Relaxed structures from a DFT study of Si at the Σ13 (431)[-111] symmetric tilt grain boundary in fcc Cu

They can include metastable forms and reference structures, such as a clean host or a free molecule. Learned potentials proposed many of the starting structures, and made any amorphous part.

A slab (Cu203Si), relaxed in r2SCAN with the first 30 atoms held:
204
Lattice="8.2576 5.2632 0 -2.0644 10.5264 0 0 0 36.46" pbc="T T F"
Cu -0.029 3.389 15.951
Cu 2.035 8.652 15.951
Cu 4.101 13.914 15.951
Cu 2.105 2.071 16.213
Cu 4.17 7.334 16.213
Cu 6.234 12.597 16.213
Cu 0.033 5.803 16.358
Cu 6.226 5.803 16.358
Cu 2.098 11.066 16.358
Cu -0.005 1.479 17.526
Cu 4.051 5.285 17.508
Cu 2.059 6.742 17.526
Cu -0.078 10.548 17.508
Cu 6.115 10.548 17.508
Cu 4.125 12.004 17.526
Cu 4.105 2.859 17.551
Cu 1.799 4.215 17.596
Cu -0.025 8.122 17.551
Cu 6.169 8.122 17.551
Cu 3.864 9.479 17.596
Cu 5.928 14.742 17.596
Cu 0.005 5.762 18.693
Cu 6.199 5.762 18.693
Cu 2.071 11.025 18.693
Cu 2.086 2.026 18.859
Cu 4.151 7.29 18.859
Cu 6.215 12.553 18.859
Cu -0.052 3.346 19.14
Cu 2.012 8.609 19.14
Cu 4.077 13.871 19.14
Cu 4.169 4.811 6.5
Cu 0.041 10.075 6.501
Cu 6.234 10.075 6.5
Cu 0.015 3.402 6.797
Cu 2.079 8.665 6.797
Cu 4.143 13.928 6.796
Cu 2.069 1.976 7.096
Cu 4.134 7.238 7.096
Cu 6.197 12.501 7.096
Cu 0.015 5.822 7.393
Cu 6.208 5.822 7.393
Cu 2.08 11.086 7.393
Cu 2.07 4.394 7.724
Cu 4.135 9.657 7.724
Cu 6.198 14.92 7.724
Cu 4.125 2.949 8.061
Cu -0.004 8.212 8.061
Cu 6.19 8.212 8.06
Cu -0.001 1.538 8.404
Cu 2.063 6.801 8.405
Cu 4.128 12.065 8.405
Cu 4.125 5.417 8.816
Cu -0.004 10.68 8.817
Cu 6.189 10.68 8.816
Cu 0.012 3.989 9.158
Cu 6.205 3.989 9.157
Cu 2.076 9.252 9.157
Cu 2.072 2.583 9.514
Cu 4.137 7.847 9.514
Cu 6.201 13.11 9.514
Cu 0.023 6.426 9.844
Cu 6.216 6.426 9.844
Cu 2.087 11.69 9.844
Cu 2.081 5.009 10.208
Cu 4.145 10.273 10.208
Cu 6.209 15.536 10.208
Cu 4.14 3.583 10.53
Cu 0.011 8.846 10.531
Cu 6.204 8.846 10.53
Cu 0.018 2.171 10.908
Cu 2.083 7.434 10.907
Cu 4.147 12.697 10.908
Cu 4.154 6.024 11.251
Cu 0.025 11.287 11.251
Cu 6.219 11.287 11.251
Cu 0.022 4.595 11.589
Cu 6.215 4.595 11.589
Cu 2.086 9.858 11.588
Cu 2.074 3.185 11.972
Cu 4.138 8.448 11.972
Cu 6.203 13.711 11.971
Cu 0.031 7.028 12.298
Cu 6.224 7.028 12.298
Cu 2.095 12.292 12.298
Cu 0.039 0.354 12.67
Cu 2.104 5.617 12.669
Cu 4.168 10.88 12.67
Cu 4.141 4.179 12.952
Cu 0.012 9.441 12.954
Cu 6.205 9.441 12.953
Cu 0.018 2.779 13.397
Cu 2.082 8.042 13.397
Cu 4.147 13.305 13.397
Cu 2.107 1.383 13.717
Cu 4.171 6.647 13.715
Cu 6.236 11.91 13.715
Cu 0.046 5.195 14.01
Cu 6.239 5.195 14.009
Cu 2.11 10.459 14.009
Cu 2.052 3.8 14.466
Cu 4.116 9.063 14.466
Cu 6.18 14.326 14.466
Cu 0.03 7.64 14.773
Cu 6.223 7.641 14.772
Cu 2.095 12.905 14.772
Cu 0.074 0.947 15.131
Cu 2.139 6.21 15.131
Cu 4.204 11.472 15.133
Cu 4.161 4.748 15.293
Cu 0.032 10.009 15.295
Cu 6.226 10.011 15.293
Cu 4.115 4.695 19.726
Cu -0.015 9.956 19.724
Cu 6.179 9.958 19.723
Cu 0.04 0.892 19.914
Cu 2.104 6.158 19.91
Cu 4.169 11.421 19.914
Cu 0.002 7.59 20.295
Cu 6.194 7.592 20.291
Cu 2.066 12.855 20.292
Cu 2.021 3.753 20.598
Cu 4.085 9.018 20.599
Cu 6.149 14.278 20.603
Cu 0.002 5.145 21.044
Cu 6.196 5.146 21.043
Cu 2.067 10.41 21.045
Cu 2.071 1.325 21.337
Cu 4.134 6.591 21.338
Cu 6.199 11.853 21.339
Cu -0.011 2.722 21.663
Cu 2.053 7.989 21.668
Cu 4.116 13.251 21.67
Cu 4.106 4.13 22.092
Cu -0.02 9.39 22.091
Cu 6.172 9.394 22.088
Cu 0.001 0.299 22.386
Cu 2.066 5.568 22.375
Cu 4.129 10.83 22.387
Cu -0.003 6.975 22.764
Cu 6.188 6.976 22.756
Cu 2.058 12.24 22.762
Cu 2.043 3.129 23.084
Cu 4.109 8.397 23.087
Cu 6.174 13.655 23.093
Cu -0.012 4.54 23.462
Cu 6.18 4.542 23.466
Cu 2.052 9.808 23.469
Cu 4.12 5.971 23.802
Cu -0.012 11.227 23.803
Cu 6.184 11.233 23.802
Cu -0.014 2.118 24.14
Cu 2.054 7.387 24.146
Cu 4.116 12.649 24.146
Cu 4.107 3.535 24.52
Cu -0.017 8.797 24.522
Cu 6.174 8.798 24.513
Cu 2.052 4.958 24.826
Cu 6.178 15.477 24.847
Cu 4.114 10.221 24.85
Cu -0.012 6.364 25.211
Cu 6.179 6.373 25.207
Cu 2.051 11.635 25.215
Cu 2.043 2.512 25.549
Cu 4.112 7.793 25.553
Cu 6.175 13.046 25.563
Cu -0.024 3.935 25.908
Cu 6.171 3.938 25.917
Cu 2.045 9.208 25.922
Cu 4.112 5.368 26.256
Cu -0.019 10.628 26.271
Cu 6.172 10.623 26.26
Cu -0.017 1.509 26.598
Cu 2.05 6.786 26.603
Cu 4.113 12.043 26.608
Cu 4.103 2.932 26.956
Cu -0.023 8.188 26.957
Cu 6.175 8.202 26.957
Cu 2.04 4.351 27.239
Cu 4.107 9.615 27.295
Cu 6.172 14.863 27.292
Cu -0.044 5.759 27.646
Cu 6.151 5.765 27.642
Cu 2.02 11.045 27.657
Cu 4.095 7.169 28.04
Cu 2.015 1.9 28.081
Cu 6.15 12.41 28.057
Cu -0.021 3.281 28.397
Cu 2.021 8.568 28.399
Cu 4.077 13.823 28.397
Cu 4.095 4.76 28.75
Cu -0.033 9.997 28.737
Cu 6.182 10.017 28.76
Cu -0.037 0.882 29.05
Cu 2.062 6.179 29.057
Cu 4.09 11.452 29.066
Cu -0.036 7.562 29.366
Cu 6.158 7.585 29.356
Cu 1.982 12.885 29.425
Si 2.074 3.799 29.598
Cu 4.106 9.028 29.652
Cu 6.164 14.263 29.658
Cu 0.1 5.094 29.978
Cu 6.197 5.153 29.962
Cu 2.066 10.43 29.965

A slab (Cu203Si), relaxed in r2SCAN with the first 30 atoms held:
204
Lattice="8.2576 5.2632 0 -2.0644 10.5264 0 0 0 36.46" pbc="T T F"
Cu -0.029 3.389 15.951
Cu 2.035 8.652 15.951
Cu 4.101 13.914 15.951
Cu 2.105 2.071 16.213
Cu 4.17 7.334 16.213
Cu 6.234 12.597 16.213
Cu 0.033 5.803 16.358
Cu 6.226 5.803 16.358
Cu 2.098 11.066 16.358
Cu -0.005 1.479 17.526
Cu 4.051 5.285 17.508
Cu 2.059 6.742 17.526
Cu -0.078 10.548 17.508
Cu 6.115 10.548 17.508
Cu 4.125 12.004 17.526
Cu 4.105 2.859 17.551
Cu 1.799 4.215 17.596
Cu -0.025 8.122 17.551
Cu 6.169 8.122 17.551
Cu 3.864 9.479 17.596
Cu 5.928 14.742 17.596
Cu 0.005 5.762 18.693
Cu 6.199 5.762 18.693
Cu 2.071 11.025 18.693
Cu 2.086 2.026 18.859
Cu 4.151 7.29 18.859
Cu 6.215 12.553 18.859
Cu -0.052 3.346 19.14
Cu 2.012 8.609 19.14
Cu 4.077 13.871 19.14
Cu 4.169 4.813 6.5
Cu 0.04 10.075 6.501
Cu 6.234 10.075 6.501
Cu 0.015 3.402 6.798
Cu 2.079 8.665 6.797
Cu 4.143 13.929 6.798
Cu 2.069 1.975 7.096
Cu 4.133 7.239 7.096
Cu 6.198 12.502 7.097
Cu 0.016 5.823 7.393
Cu 6.208 5.822 7.394
Cu 2.08 11.085 7.394
Cu 2.071 4.394 7.724
Cu 4.135 9.657 7.725
Cu 6.199 14.921 7.725
Cu 4.126 2.949 8.06
Cu -0.003 8.213 8.061
Cu 6.19 8.212 8.061
Cu -0.001 1.538 8.405
Cu 2.064 6.802 8.405
Cu 4.128 12.065 8.405
Cu 4.125 5.417 8.816
Cu -0.004 10.68 8.817
Cu 6.19 10.681 8.816
Cu 0.013 3.989 9.158
Cu 6.205 3.989 9.159
Cu 2.077 9.252 9.158
Cu 2.073 2.584 9.515
Cu 4.137 7.847 9.515
Cu 6.202 13.111 9.515
Cu 0.024 6.427 9.844
Cu 6.216 6.426 9.844
Cu 2.088 11.69 9.844
Cu 2.081 5.01 10.208
Cu 4.146 10.273 10.209
Cu 6.21 15.537 10.209
Cu 4.14 3.583 10.53
Cu 0.012 8.847 10.531
Cu 6.205 8.846 10.53
Cu 0.019 2.171 10.908
Cu 2.083 7.434 10.908
Cu 4.148 12.697 10.909
Cu 4.155 6.024 11.251
Cu 0.026 11.288 11.25
Cu 6.219 11.287 11.25
Cu 0.022 4.595 11.588
Cu 6.215 4.595 11.59
Cu 2.086 9.858 11.588
Cu 2.074 3.186 11.972
Cu 4.138 8.448 11.973
Cu 6.203 13.712 11.972
Cu 0.031 7.029 12.298
Cu 6.224 7.029 12.298
Cu 2.095 12.292 12.297
Cu 0.039 0.354 12.67
Cu 2.104 5.617 12.669
Cu 4.168 10.88 12.671
Cu 4.14 4.178 12.953
Cu 0.012 9.442 12.953
Cu 6.205 9.442 12.953
Cu 0.018 2.779 13.396
Cu 2.082 8.042 13.398
Cu 4.147 13.305 13.399
Cu 2.107 1.384 13.714
Cu 4.171 6.646 13.716
Cu 6.236 11.91 13.715
Cu 0.046 5.195 14.009
Cu 6.239 5.195 14.01
Cu 2.11 10.459 14.009
Cu 2.051 3.8 14.467
Cu 4.116 9.063 14.468
Cu 6.181 14.327 14.468
Cu 0.03 7.641 14.772
Cu 6.224 7.641 14.772
Cu 2.094 12.904 14.771
Cu 0.075 0.947 15.132
Cu 2.139 6.21 15.133
Cu 4.203 11.472 15.133
Cu 4.161 4.747 15.293
Cu 0.032 10.011 15.293
Cu 6.226 10.01 15.294
Cu 4.114 4.694 19.723
Cu -0.014 9.959 19.726
Cu 6.18 9.959 19.724
Cu 0.038 0.894 19.916
Cu 2.104 6.156 19.913
Cu 4.167 11.419 19.916
Cu 0.001 7.593 20.292
Cu 6.194 7.595 20.285
Cu 2.065 12.855 20.291
Cu 2.02 3.753 20.601
Cu 4.085 9.016 20.602
Cu 6.15 14.281 20.599
Cu 0.002 5.147 21.044
Cu 6.195 5.145 21.044
Cu 2.067 10.409 21.045
Cu 2.07 1.328 21.337
Cu 4.133 6.59 21.335
Cu 6.198 11.854 21.337
Cu -0.012 2.725 21.668
Cu 2.052 7.988 21.668
Cu 4.117 13.25 21.666
Cu 4.106 4.128 22.085
Cu -0.023 9.395 22.093
Cu 6.172 9.396 22.089
Cu 0 0.303 22.388
Cu 2.064 5.566 22.385
Cu 4.13 10.826 22.388
Cu 6.188 6.982 22.741
Cu -0.008 6.979 22.759
Cu 2.06 12.239 22.758
Cu 2.044 3.132 23.087
Cu 4.11 8.395 23.09
Cu 6.171 13.659 23.089
Cu -0.013 4.545 23.463
Cu 6.179 4.54 23.462
Cu 2.05 9.806 23.466
Cu 4.116 5.968 23.794
Cu -0.011 11.234 23.803
Cu 6.183 11.235 23.805
Cu -0.012 2.123 24.147
Cu 2.05 7.387 24.141
Cu 4.115 12.643 24.143
Cu 4.108 3.533 24.512
Cu -0.021 8.798 24.519
Cu 6.179 8.802 24.517
Cu 2.045 4.957 24.844
Cu 4.113 10.217 24.848
Cu 6.177 15.483 24.851
Cu -0.016 6.372 25.21
Cu 6.179 6.377 25.174
Cu 2.047 11.636 25.211
Cu 4.109 7.781 25.548
Cu 2.044 2.528 25.555
Cu 6.171 13.05 25.563
Cu -0.015 3.946 25.917
Cu 2.042 9.204 25.916
Cu 4.106 14.455 25.905
Cu 4.098 5.359 26.249
Cu -0.025 10.627 26.26
Cu 6.17 10.628 26.261
Cu -0.012 1.525 26.609
Cu 2.041 6.782 26.6
Cu 4.115 12.042 26.61
Cu 4.105 2.943 26.957
Cu -0.035 8.198 26.957
Cu 6.167 8.196 26.951
Cu 2.059 4.354 27.3
Cu 4.107 9.601 27.287
Cu 6.163 14.87 27.297
Cu -0.048 5.768 27.644
Cu 6.154 5.771 27.567
Cu 2.027 11.032 27.643
Cu 2.034 1.901 28.044
Cu 4.077 7.16 28.027
Cu 6.154 12.412 28.076
Cu -0.048 3.308 28.391
Cu 2.021 8.566 28.387
Cu 4.085 13.82 28.406
Cu -0.027 10.011 28.738
Cu 6.158 9.982 28.742
Cu 4.156 4.776 28.814
Cu 0.007 0.932 29.069
Cu 2.042 6.178 29.054
Cu 4.101 11.42 29.052
Cu 6.141 7.525 29.38
Cu -0.034 7.597 29.366
Cu 2.015 12.835 29.362
Cu 2.042 3.763 29.644
Cu 4.1 9.005 29.651
Cu 6.16 14.3 29.687
Si 6.293 5.17 29.868
Cu 0.002 5.169 29.957
Cu 2.068 10.411 29.963

A slab (Cu203Si), relaxed in r2SCAN with the first 30 atoms held:
204
Lattice="8.2576 5.2632 0 -2.0644 10.5264 0 0 0 36.46" pbc="T T F"
Cu -0.029 3.389 15.951
Cu 2.035 8.652 15.951
Cu 4.101 13.914 15.951
Cu 2.105 2.071 16.213
Cu 4.17 7.334 16.213
Cu 6.234 12.597 16.213
Cu 0.033 5.803 16.358
Cu 6.226 5.803 16.358
Cu 2.098 11.066 16.358
Cu -0.005 1.479 17.526
Cu 4.051 5.285 17.508
Cu 2.059 6.742 17.526
Cu -0.078 10.548 17.508
Cu 6.115 10.548 17.508
Cu 4.125 12.004 17.526
Cu 4.105 2.859 17.551
Cu 1.799 4.215 17.596
Cu -0.025 8.122 17.551
Cu 6.169 8.122 17.551
Cu 3.864 9.479 17.596
Cu 5.928 14.742 17.596
Cu 0.005 5.762 18.693
Cu 6.199 5.762 18.693
Cu 2.071 11.025 18.693
Cu 2.086 2.026 18.859
Cu 4.151 7.29 18.859
Cu 6.215 12.553 18.859
Cu -0.052 3.346 19.14
Cu 2.012 8.609 19.14
Cu 4.077 13.871 19.14
Cu 4.171 4.811 6.501
Cu 0.041 10.075 6.5
Cu 6.235 10.075 6.5
Cu 0.016 3.401 6.796
Cu 2.08 8.665 6.798
Cu 4.145 13.928 6.797
Cu 2.07 1.975 7.096
Cu 4.134 7.239 7.097
Cu 6.199 12.501 7.096
Cu 0.016 5.821 7.393
Cu 6.21 5.822 7.393
Cu 2.08 11.085 7.394
Cu 2.071 4.393 7.724
Cu 4.135 9.657 7.725
Cu 6.199 14.92 7.724
Cu 4.127 2.948 8.06
Cu -0.003 8.212 8.061
Cu 6.191 8.212 8.061
Cu 0 1.538 8.404
Cu 2.064 6.801 8.404
Cu 4.129 12.064 8.404
Cu 4.126 5.417 8.817
Cu -0.003 10.68 8.817
Cu 6.19 10.68 8.817
Cu 0.013 3.988 9.158
Cu 6.206 3.988 9.158
Cu 2.077 9.252 9.158
Cu 2.074 2.583 9.515
Cu 4.138 7.846 9.515
Cu 6.202 13.11 9.514
Cu 0.024 6.426 9.844
Cu 6.218 6.426 9.844
Cu 2.088 11.689 9.844
Cu 2.082 5.009 10.208
Cu 4.146 10.273 10.208
Cu 6.21 15.536 10.208
Cu 4.141 3.582 10.53
Cu 0.011 8.846 10.531
Cu 6.205 8.846 10.531
Cu 0.02 2.17 10.908
Cu 2.084 7.433 10.907
Cu 4.148 12.697 10.907
Cu 4.155 6.024 11.251
Cu 0.026 11.287 11.251
Cu 6.219 11.287 11.251
Cu 0.022 4.594 11.589
Cu 6.215 4.595 11.589
Cu 2.086 9.858 11.589
Cu 2.075 3.185 11.972
Cu 4.139 8.448 11.972
Cu 6.203 13.711 11.972
Cu 0.032 7.028 12.298
Cu 6.225 7.028 12.298
Cu 2.096 12.292 12.298
Cu 0.04 0.353 12.67
Cu 2.104 5.617 12.67
Cu 4.169 10.88 12.669
Cu 4.141 4.178 12.952
Cu 0.012 9.441 12.953
Cu 6.205 9.441 12.953
Cu 0.019 2.778 13.397
Cu 2.083 8.041 13.397
Cu 4.147 13.304 13.397
Cu 2.107 1.383 13.716
Cu 4.172 6.647 13.715
Cu 6.237 11.909 13.715
Cu 0.047 5.195 14.009
Cu 6.239 5.195 14.01
Cu 2.111 10.458 14.009
Cu 2.052 3.8 14.467
Cu 4.116 9.064 14.467
Cu 6.18 14.326 14.468
Cu 0.03 7.64 14.772
Cu 6.223 7.641 14.771
Cu 2.095 12.904 14.771
Cu 0.074 0.946 15.133
Cu 2.139 6.209 15.132
Cu 4.204 11.473 15.132
Cu 4.161 4.747 15.293
Cu 0.032 10.01 15.293
Cu 6.226 10.011 15.294
Cu 4.114 4.698 19.724
Cu -0.015 9.958 19.723
Cu 6.18 9.959 19.725
Cu 0.039 0.894 19.914
Cu 2.103 6.157 19.915
Cu 4.168 11.42 19.917
Cu 0 7.592 20.291
Cu 6.194 7.593 20.291
Cu 2.066 12.858 20.286
Cu 2.02 3.755 20.598
Cu 4.086 9.017 20.605
Cu 6.148 14.281 20.598
Cu 0.003 5.147 21.046
Cu 6.195 5.147 21.041
Cu 2.068 10.408 21.042
Cu 2.07 1.328 21.334
Cu 4.133 6.592 21.342
Cu 6.199 11.854 21.34
Cu -0.012 2.726 21.666
Cu 2.053 7.985 21.666
Cu 4.116 13.251 21.671
Cu 4.108 4.135 22.087
Cu -0.022 9.392 22.086
Cu 6.172 9.395 22.092
Cu 0 0.303 22.381
Cu 2.067 5.564 22.388
Cu 4.128 10.83 22.392
Cu 2.058 12.242 22.745
Cu -0.004 6.975 22.761
Cu 6.187 6.979 22.757
Cu 2.045 3.134 23.086
Cu 4.108 8.396 23.098
Cu 6.171 13.659 23.087
Cu -0.011 4.544 23.467
Cu 6.18 4.546 23.461
Cu 2.05 9.8 23.46
Cu 4.119 5.972 23.811
Cu -0.015 11.232 23.794
Cu 6.183 11.235 23.805
Cu -0.013 2.125 24.139
Cu 2.053 7.381 24.147
Cu 4.113 12.652 24.15
Cu 4.112 3.536 24.512
Cu -0.02 8.794 24.511
Cu 6.175 8.8 24.517
Cu 6.174 15.485 24.841
Cu 2.052 4.954 24.854
Cu 4.114 10.219 24.856
Cu -0.011 6.37 25.215
Cu 6.181 6.377 25.209
Cu 2.047 11.63 25.178
Cu 2.042 2.522 25.551
Cu 4.11 7.788 25.57
Cu 6.174 13.054 25.555
Cu -0.021 3.94 25.916
Cu 6.172 3.949 25.913
Cu 2.046 9.196 25.912
Cu -0.032 10.616 26.242
Cu 4.106 5.363 26.27
Cu 6.173 10.626 26.262
Cu -0.01 1.521 26.603
Cu 2.054 6.785 26.618
Cu 4.12 12.047 26.602
Cu 4.103 2.927 26.937
Cu -0.02 8.193 26.952
Cu 6.166 8.204 26.958
Cu 2.035 4.345 27.292
Cu 4.102 9.614 27.305
Cu 6.157 14.871 27.288
Cu -0.039 5.765 27.649
Cu 6.149 5.78 27.642
Cu 2.02 11.032 27.59
Cu 2.045 1.872 28.057
Cu 4.087 7.158 28.079
Cu 6.157 12.425 28.051
Cu -0.028 3.302 28.391
Cu 2.021 8.589 28.417
Cu 4.073 13.839 28.413
Cu -0.044 9.988 28.717
Cu 6.158 10.027 28.747
Cu 4.107 4.746 28.761
Cu -0.02 0.917 29.048
Cu 2.044 6.168 29.062
Cu 4.096 11.475 29.075
Si 2.04 12.885 29.344
Cu -0.03 7.577 29.368
Cu 6.161 7.615 29.369
Cu 2.092 3.706 29.678
Cu 4.083 9.054 29.666
Cu 6.171 14.289 29.652
Cu 2.027 10.552 29.935
Cu 0.04 5.13 29.96
Cu 6.218 5.203 29.964
